cubic Si₅C₃ (space group #215); r²SCAN; min. optical phonon freq. at Γ (imag. as negative): 263.9 1/cm
Ge3C (space group C2/m); GFN1-xTB (tight binding); min. optical phonon freq. at Γ (imag. as negative): 40.35 1/cm
rhombohedral nickel monoaluminide (space group #166), +1.6% biaxial strain in the (0001) plane; r²SCAN; min. optical phonon freq. at Γ (imag. as negative): 199.2 1/cm
Hf2Zr3S10, sheet, -1.2% biaxial strain in its plane; GGA-PBE; min. optical phonon freq. at Γ (imag. as negative): 25.07 1/cm
Cs2PtAuH6 (space group Fm-3m); PW91; min. optical phonon freq. at Γ (imag. as negative): 19.40 1/cm
cubic calcium disilicide (space group #213); GGA-PBE; min. optical phonon freq. at Γ (imag. as negative): 61.44 1/cm
orthorhombic TiAg₃Al₈ (space group #21); PET-OMat-S (machine-learned potential); min. optical phonon freq. at Γ (imag. as negative): -46.06 1/cm
zinc-blende aluminum phosphide (space group #216), +3.38% shear strain between [110] and [001]; GFN1-xTB (tight binding); min. optical phonon freq. at Γ (imag. as negative): 359.2 1/cm
tetragonal titanium orthosilicate (space group #82); rigid-ion Morse (force field); min. optical phonon freq. at Γ (imag. as negative): 80.52 1/cm
molybdenum ditelluride, nanosheet, -0.5% biaxial strain in its plane; DFT-LDA; min. optical phonon freq. at Γ (imag. as negative): 120.2 1/cm
2H-tin disulfide (space group #164), +0.8% biaxial strain in the (0001) plane; PBE+D3(BJ); min. optical phonon freq. at Γ (imag. as negative): 197.9 1/cm; orientationally averaged electronic relative permittivity ε_r,∞: 8.253; long-wavelength index of refraction (isotropic average): 2.873 [expt.: unstrained SnS2 (P-3m1): electronic permittivity 7.6 (in the basal plane, infrared reflectivity), refractive index 2.85 (in the basal plane)]
Sr2TiTaSe6 (space group P4/mmm); SevenNet-l3i5 (machine-learned potential); min. optical phonon freq. at Γ (imag. as negative): -68.52 1/cm
rock-salt sodium fluoride, +2% uniaxial strain along [110], other dimensions held; vdW-DF-cx; min. optical phonon freq. at Γ (imag. as negative): 235.9 1/cm
L12 Fe₃Pt (space group #221), at 9 GPa; MEAM (force field); min. optical phonon freq. at Γ (imag. as negative): 155.8 1/cm
orthorhombic RuCuAl₁₂ (space group #38); GGA-PBEsol; min. optical phonon freq. at Γ (imag. as negative): -32.70 1/cm
fluorite-type lutetium dihydride, -1% biaxial strain in the (001) plane; PET-OMat-S (machine-learned potential); min. optical phonon freq. at Γ (imag. as negative): 991.2 1/cm
HfGeO4 (space group P21212); MACE-MPA-0+D3(BJ) (machine-learned potential); min. optical phonon freq. at Γ (imag. as negative): 99.03 1/cm
tetragonal beryllium sulfate, at 8 GPa; GGA-PBE; min. optical phonon freq. at Γ (imag. as negative): 223.1 1/cm; orientationally averaged electronic relative permittivity ε_r,∞: 2.609
2H-tantalum disulfide; PBE+D3(BJ); min. optical phonon freq. at Γ (imag. as negative): 18.60 1/cm
orthorhombic Ba₂SrZr₃O₉ (space group #38); SevenNet-l3i5 (machine-learned potential); min. optical phonon freq. at Γ (imag. as negative): 24.88 1/cm
tetragonal copper gallium sulfide (space group #123); r2SCAN+rVV10; min. optical phonon freq. at Γ (imag. as negative): 47.35 1/cm
tetragonal AgAuNi₂In₈ (space group #89); PET-OMat-S (machine-learned potential); min. optical phonon freq. at Γ (imag. as negative): 35.55 1/cm
HfTa3O8 (space group P4/mmm); GGA-PBE; min. optical phonon freq. at Γ (imag. as negative): -176.3 1/cm
strontium carbide-II (space group #15), -3% uniaxial strain along [001]; GGA-PBE; min. optical phonon freq. at Γ (imag. as negative): 65.86 1/cm; orientationally averaged electronic relative permittivity ε_r,∞: 3.535; long-wavelength index of refraction (isotropic average): 1.880